First-principles data

the reaction Ru(C2H5)Cp(CO)2* → Ru(CH3CH)Cp(CO)2* + H* on Ru(0001) precovered with 7.5 NH per nm², 1.59 nm² cell / harmonic transition-state theory on optB88-vdW//rev-vdW-DF2 (remark: the same calculation in rev-vdW-DF2 missed its lab check on clean surfaces' barriers; the layer has a lower arrangement that the search missed; only an estimate, as no saddle converged; may be too fast, as any rise to the separated fragments isn't counted) / log10 k_f(200 °C) in s⁻¹: 5.7 / log10 k_f(300 °C) in s⁻¹: 6.9 / log10 k_f(400 °C) in s⁻¹: 7.8 / log10 of the reactive sticking coefficient at 300 °C, neglecting site blocking by the layer: 0.0
the reaction CH3C(CH3)NCHCH* → CH3C(CH3)N* + C2H2* on Al-terminated Ni2Al3(10-11) / harmonic transition-state theory on RPBE//rev-vdW-DF2 / log10 k_f(200 °C) in s⁻¹: 8.3 / log10 k_f(300 °C) in s⁻¹: 9.5 / log10 k_f(400 °C) in s⁻¹: 10.3 / log10 of the reverse reaction rate per site in s⁻¹ at unit coverages and 300 °C: 1.5
Pt(CO)_ads → Pt_ads + CO_ads on platinum (111) / harmonic transition-state theory on r2SCAN+rVV10//rev-vdW-DF2 (remark: the same calculation in rev-vdW-DF2 missed its lab check on barriers) / log10 k_f(200 °C) in s⁻¹: 7.4 / log10 k_f(300 °C) in s⁻¹: 8.3 / log10 k_f(400 °C) in s⁻¹: 9.0 / log10 of the reverse reaction rate per site in s⁻¹ at unit coverages and 300 °C: 10.3
reaction CH3* → CH2* + H* on Si-terminated NiSi2(111) precovered with 3.5 CH3 per nm², 1.15 nm² surface supercell / harmonic transition-state theory on rev-vdW-DF2 (remark: this method missed its lab check on clean surfaces' barriers) / log10 k_f(200 °C) in s⁻¹: -3.8 / log10 k_f(300 °C) in s⁻¹: -1.0 / log10 k_f(400 °C) in s⁻¹: 1.0 / log10 of the reverse reaction rate per site in s⁻¹ at unit coverages and 300 °C: 6.3
SiH3CH3* → CH3* + SiH3* on the (110) face of CsCl-type RuSi, Ru/Si-terminated, with an Si precoverage of 14.4 per nm², 0.97 nm² surface supercell / harmonic transition-state theory on optB88-vdW//rev-vdW-DF2 (remark: the same calculation in rev-vdW-DF2 missed its lab check on clean surfaces' barriers) / log10 k_f(200 °C) in s⁻¹: -10.3 / log10 k_f(300 °C) in s⁻¹: -6.6 / log10 k_f(400 °C) in s⁻¹: -3.9 / log10 of the reaction probability per gas-surface collision at 300 °C: -18.3
reaction Co(acac)3* → Co(CH3C(O)CHC(CH2)O)(acac)2* + H* on Si-terminated CoSi2(111) precovered with 6.1 Co per nm², 1.49 nm² cell, acac: acetylacetonate / harmonic transition-state theory on rev-vdW-DF2 (remark: this method missed its lab check on clean surfaces' barriers; the barrier may be too high, as the path starts above the reactants' lowest state; may be too fast, as any rise to the separated fragments isn't counted) / log10 k_f(200 °C) in s⁻¹: 7.4 / log10 k_f(300 °C) in s⁻¹: 8.4 / log10 k_f(400 °C) in s⁻¹: 9.0 / log10 of the reaction probability per gas-surface collision at 300 °C: 0.0
reaction NiCp(NO)* → Ni(NO)* + (Cp)* on Al/Ni-terminated NiAl(110) precovered with 22.4 Ni per nm², 0.94 nm² surface supercell / harmonic transition-state theory on RPBE//rev-vdW-DF2 (remark: the surface itself rearranges; the layer rearranges into a higher form than its reference, and a lower one may exist; an adsorbed state may be short-lived; only an estimate, as no saddle converged; may be too fast, as any rise to the separated fragments isn't counted) / log10 k_f(200 °C) in s⁻¹: 5.4 / log10 k_f(300 °C) in s⁻¹: 6.6 / log10 k_f(400 °C) in s⁻¹: 7.5
the reaction chd* → cyclo[CH2CHCHCHCHCH]* + H* on Ir(111) precovered with 5.8 CO per nm², 1.03 nm² cell, chd: 1,3-cyclohexadiene / harmonic transition-state theory on r2SCAN+rVV10//rev-vdW-DF2 (remark: the same calculation in rev-vdW-DF2 missed its lab check on clean surfaces' barriers; the layer rearranges into a higher form than its reference, and a lower one may exist; may be too fast, as any rise to the separated fragments isn't counted) / log10 k_f(200 °C) in s⁻¹: 7.9 / log10 k_f(300 °C) in s⁻¹: 8.8 / log10 k_f(400 °C) in s⁻¹: 9.4
reaction hfac* → CF2C(O)CHC(CF3)O* + F* on Al/Cu-terminated θ-CuAl2(101), hfac: hexafluoroacetylacetonate / harmonic transition-state theory on RPBE//rev-vdW-DF2 (remark: the surface itself rearranges) / log10 k_f(200 °C) in s⁻¹: 10.5 / log10 k_f(300 °C) in s⁻¹: 11.0 / log10 k_f(400 °C) in s⁻¹: 11.3 / log10 of the reverse reaction rate per site in s⁻¹ at unit coverages and 300 °C: -7.3
the reaction Rh(EtCp)(CO)2* + O* → Rh(CO)2* + cyclo[C(CH2CH3)(O)CHCHCHCH]* on Rh(111) precovered with 7.6 O per nm², 1.57 nm² cell / harmonic transition-state theory on RPBE//rev-vdW-DF2 (remark: the layer rearranges into a higher form than its reference, and a lower one may exist; the layer has a lower arrangement that the search missed; the barrier may be too high, as the path starts above the reactants' lowest state; the search may have missed a lower arrangement of the layer; the path may rise further; the barrier may be too low, as DFT didn't follow the whole path; a lower path may have been missed; only an estimate, as no saddle converged; may be too fast, as any rise to the separated fragments isn't counted) / log10 of the forward rate constant in site⁻¹ s⁻¹ at 200 °C and unit coverages: -23.5 / log10 of the forward rate constant in site⁻¹ s⁻¹ at 300 °C and unit coverages: -17.3 / log10 of the forward rate constant in site⁻¹ s⁻¹ at 400 °C and unit coverages: -12.9
MoBr4* → MoBr3* + Br* on Mo(110) precovered with 10.7 H/nm², 1.12 nm² surface supercell / harmonic transition-state theory on optB88-vdW//rev-vdW-DF2 (remark: the same calculation in rev-vdW-DF2 missed its lab check on clean surfaces' barriers; it may split as it lands; may be too fast, as any rise to the separated fragments isn't counted) / log10 k_f(200 °C) in s⁻¹: 5.5 / log10 k_f(300 °C) in s⁻¹: 6.7 / log10 k_f(400 °C) in s⁻¹: 7.6
Ti(CH3)Cl3* → Ti(CH3)Cl2* + Cl* on N/Ti-terminated TiN(100) / harmonic transition-state theory on rev-vdW-DF2 (remark: this method missed its lab check on barriers) / log10 k_f(200 °C) in s⁻¹: 2.1 / log10 k_f(300 °C) in s⁻¹: 4.1 / log10 k_f(400 °C) in s⁻¹: 5.5 / log10 of the reverse reaction rate per site in s⁻¹ at unit coverages and 300 °C: 10.3 / log10 of the reaction probability per gas-surface collision at 300 °C: 0.0
the reaction Me-amd* → CH3CNCH3* + CH3N* on Sc/Si-terminated ScSi(010) (axes c < a < b), Me-amd: N,N'-dimethylacetamidinate / harmonic transition-state theory on optB88-vdW//rev-vdW-DF2 (remark: the same calculation in rev-vdW-DF2 missed its lab check on barriers; the surface itself rearranges; the barrier may be too low, as DFT didn't follow the whole path) / log10 k_f(200 °C) in s⁻¹: -3.2 / log10 k_f(300 °C) in s⁻¹: -0.5 / log10 k_f(400 °C) in s⁻¹: 1.5 / log10 of the reverse reaction rate per site in s⁻¹ at unit coverages and 300 °C: 4.5
reaction Si3H8* → SiH3SiH2SiH2* + H* on Si-terminated IrSi(011) (axes b < a < c) precovered with 2.5 CH2CHCH2 per nm², 1.57 nm² surface supercell / harmonic transition-state theory on r2SCAN+rVV10//rev-vdW-DF2 (remark: the same calculation in rev-vdW-DF2 missed its lab check on clean surfaces' barriers; it may split as it lands; the saddle has no imaginary mode on a rigid slab; the layer rearranges into a higher form than its reference, and a lower one may exist; the saddle is mainly another motion than the bond's breaking) / log10 k_f(200 °C) in s⁻¹: 5.9 / log10 k_f(300 °C) in s⁻¹: 7.1 / log10 k_f(400 °C) in s⁻¹: 7.9
reaction Al(N(CH3)2)I* → Al(N(CH3)2)* + I* on Al/Cu-terminated η2-CuAl(001) (axes b < c < a) / harmonic transition-state theory on rev-vdW-DF2 (remark: this method missed its lab check on barriers) / log10 k_f(200 °C) in s⁻¹: 8.4 / log10 k_f(300 °C) in s⁻¹: 9.1 / log10 k_f(400 °C) in s⁻¹: 9.6 / log10 of the reverse reaction rate per site in s⁻¹ at unit coverages and 300 °C: 9.7
Al(CH3CH(CH2)CH3)Br2* ⟶ AlBr2* + CH3CH(CH2)CH3* over the Al termination of D023-type ZrAl3(110) / harmonic transition-state theory on rev-vdW-DF2 (remark: this method missed its lab check on barriers) / log10 k_f(200 °C) in s⁻¹: 8.1 / log10 k_f(300 °C) in s⁻¹: 8.8 / log10 k_f(400 °C) in s⁻¹: 9.3 / log10 of the reverse reaction rate per site in s⁻¹ at unit coverages and 300 °C: 10.2 / log10 of the reaction probability per gas-surface collision at 300 °C: 0.0